DFT results

AlAg in R-3m; PBEsol; DOS near E_F (about ±0.2 eV) 0.321 states/eV per atom; mean Fermi speed 10.03 10⁵ m/s; isotropically averaged Drude plasma energy 8.079 eV; ħω_p,ab 8.510 eV; ħω_p,c 7.139 eV; direction-averaged ρλ 8.467 10⁻¹⁶ Ω m²
HgBe2P2 in P-3m1; optB88-vdW; DOS near E_F (about ±0.2 eV) 0.280 states/eV per atom